formula & symmetry & case & functional & remark & result \\
\hline
H(ads) on Mo(110) predosed with Cl to 8.0 atoms per nm² & - & supercell area of 1.12 nm² & rev-vdW-DF2 & - & shortest adsorbate-to-substrate H–Mo bond distance 1.90 angstrom \\
a single Pt adatom on Co(0001) & - & - & RPBE & the same calculation in r2SCAN+rVV10 missed its lab check on barriers & hopping diffusion barrier E$_{hop}$ along the lowest-barrier direction 0.149 eV \\
bare AlN(10-10) & - & C atom (in C2H6N; bonded to 3 H and N; C-N 1.47 Å) of the adsorbed product of the step Hf(NMe2)4 → Hf(NMe2)3* + NMe2*, coverage 1.08 per nm² & r²SCAN on r²SCAN+rVV10 geometries & the product may have lower forms & ground-state partial charge on C from Bader analysis 0.34 e; Bader charge on C in the core-hole state, including the charge of the hole -0.79 e; number of electrons gained by the adsorbate on core-hole formation from Bader analysis, which overestimates the charge transfer 0.17 \\
MoO$_{2}$Cl$_{2}$* dissociation into MoO$_{2}$Cl* and Cl* on the Si-terminated (112) surface of tetragonal MoSi$_{2}$ with 12.1 preadsorbed O atoms per nm² & - & supercell area of 1.24 nm² & harmonic transition-state theory on rev-vdW-DF2 & this method missed its lab check on clean surfaces' barriers; the surface itself rearranges; the layer rearranges into a higher form than its reference, and a lower one may exist; the layer has a lower arrangement that the search missed; the saddle has no imaginary mode on a rigid slab; may include a further rebuilding of the surface; DFT didn't follow the whole path & log10 of the backward rate constant in site⁻¹ s⁻¹ at 300 °C and unit coverages -5.0 \\
gas-phase DEA reaction RuH$_{2}$(CO) + e⁻ → RuH(CO)⁻ + H & - & - & r²SCAN-D4//ωB97X-D3(BJ) & not checked against measurements; a ground state's spin is unsure & thermochemical threshold at 0 K 2.24 eV \\
gas-phase dissociative ionization e⁻ + CrCp → Cr⁺ + Cp + 2 e⁻ & - & - & CCSD(T)//ωB97X-D3(BJ) & not checked against measurements & thermochemical threshold at 0 K 9.41 eV \\
clean Si-Co-Si trilayer-terminated CoSi$_{2}$(111) & - & N atom (in C2H6N; bonded to 2 C, and to Si of the surface) of reacted Sn(NMe2)4 (split into C6H18N3Sn (on Co and Si) and C2H6N (on Si)), adsorbate coverage of 0.91 per nm² & PBEsol ΔSCF on r²SCAN+rVV10 geometries & its lab check passed, but had no case like this; other products may be lower & BE(N 1s) relative to the Fermi edge with single-line experimental calibration 398.13 eV \\
a-HfO$_{2}$ slab with 6.7 surface OH per nm² & - & reaction O-H* + Hf(MeCp)2Me(OMe) → O-Hf(MeCp)2(OMe)* + CH4 (Hf(MeCp)2Me(OMe) = methoxo(methyl)bis(methylcyclopentadienyl)hafnium) at a full inhibitor layer of butanethiol (bound by BuSH + OH* → C4H9S* + H2O; 3.3 per nm²), surface cell area 1.19 nm² & r²SCAN+rVV10 & a surface atom is drawn up, over an unknown barrier; an unconfirmed saddle; one patch of a glass that a learned potential made & TS bond length of the reacting H–C pair 1.51 angstrom; TS bond length of the reacting Hf–O pair 2.31 angstrom; TS bond length of the reacting O–H pair 1.12 angstrom; TS bond length of the reacting Hf–C pair 2.53 angstrom \\
one He atom on free-standing graphene with a Stone-Wales defect & - & - & transition-state theory on rev-vdW-DF2 on r²SCAN+rVV10 geometries & not checked against measurements; rough, by a factor of ten or more; no tunnelling & log₁₀ of the per-pore translocation rate in s⁻¹ from gas at 25 °C and 1 bar -86.1; log₁₀ of the per-pore translocation rate in s⁻¹ from gas at 400 °C and 1 bar -34.6 \\
cubic elemental rhodium & No. 225 & Cu_Rh at the 60° 1/2⟨110⟩ dislocation, dislocation with b = 1/2⟨110⟩ lying along ⟨110⟩ in the (111) slip plane, defect–image distance 8.0 Å along the line & PBEsol & - & nearest-neighbor distance of Cu in the bulk 2.67 angstrom; Löwdin charge of Cu in the bulk 0.55 e \\
a-Al$_{2}$O$_{3}$ slab with 7.2 surface OH per nm² & - & MoO2Cl2 adsorbed on a full inhibitor layer of methanethiol (bound by MeSH + OH* → CH3S* + H2O; 4.5 per nm²), less one molecule per cell,, surface cell area 1.11 nm² & r²SCAN+rVV10 & not checked against measurements; includes a rearrangement of the surface; one patch of a glass that a learned potential made; the slab has a lower form & molecular ΔE$_{ads}$ (negative for binding) -1.36 eV \\
the reaction CO2* → CO* + O* on Ru(10-11) & - & - & harmonic transition-state theory on r²SCAN+rVV10//rev-vdW-DF2 & the same calculation in rev-vdW-DF2 missed its lab check on barriers & log10 of the forward rate constant in s⁻¹ at 200 °C 10.1; log10 of the forward rate constant in s⁻¹ at 300 °C 10.8; log10 of the forward rate constant in s⁻¹ at 400 °C 11.2; log10 of the backward rate constant in site⁻¹ s⁻¹ at 300 °C and unit coverages -1.0; reactive sticking coefficient at 300 °C (log10) 0.0 \\
amorphous indium gallium zinc oxide with an atomic ratio of In:Ga:Zn = 2:2:1 & - & In atom (bonded to 6 O; 2.82 Å from the defect) at interstitial H (charge -1; as a hydroxyl; nearest metals Zn at 2.5 Å, Ga at 2.5 Å, In at 2.8 Å, Zn at 2.8 Å and In at 3.0 Å) & LAK on r²SCAN geometries & such values missed their lab check, which had only other elements; a learned potential made the glass; metals trap two of the electrons, and in HSE06 such forms are almost never as stable as charge +1 & ¹¹⁵In C_Q 199 MHz \\
a free-standing (111) film of 3 cation layers cut from cubic P-43m ZrO2 & - & bare, held to its symmetry & HSE06 on r²SCAN+rVV10 geometries & not checked against measurements; keeps its phase only while its symmetry is held & surface energy (mean of both faces) 1.08 J m⁻²; energy measured from that of the bulk P21/c monoclinic structure 633.4 meV per cation; absolute value of the vacuum-level discontinuity across the film 0.05 eV \\
SF$_{4}$ adsorbed on the clean, buckled-dimer Si(100)-p(2×2) surface & - & coverage 0.85 per nm², reacted: split into SF (on Si) and 3 × F (on Si), 3 S-F bonds opened & ωB97M-V//r²SCAN+rVV10 & the same calculation in r2SCAN+rVV10 missed its lab check; other products may be lower & adsorption energy with surface reaction, referenced to the gas-phase molecule (exothermic negative) -9.01 eV \\
(101)-oriented α-cristobalite SiO$_{2}$ with a single-silanol surface concentration of 4.9 × 10¹⁴ cm⁻² & - & Hf atom (in BCl3HHfO2; bonded to 2 O and 3 Cl, and to O of the surface) of the adsorbed product of the step B-O-H* + HfCl4 → B-O-HfCl3* + HCl (earlier: BCl3 binds at O-H and loses Cl as HCl, then H2O replaces the grafted group's Cl with OH, releasing HCl (twice)), adsorbate coverage of 0.61 per nm² & PBEsol ΔSCF on r²SCAN+rVV10 geometries & its lab check passed, but had no case like this; its calibration, in a metal, may not carry over; the product may have lower forms; less sure for a transition metal in a compound & Hf 4f7/2 BE (vs. E$_{vac}$ of the adsorbate-free surface, one-point calibration to experiment) 22.55 eV \\